When the (11-20) facet of Sc2SiS [R-3m] (slab thickness = 5.5 Å) is calculated with DFT (PBEsol), the electronic density of states near the Fermi level (within about 0.2 eV) is 0.990 states/eV per atom.
We ran HSE06 hybrid DFT on the (100) surface of FePd6Zn5 [C2/m] (19.6 Å film) and found that its electronic density of states near the Fermi level (within about 0.2 eV) is 0.233 states/eV per atom, its spin polarization around the Fermi energy is 5.34 % and its largest single-site spin moment (m_max) is 3.588 μ_B.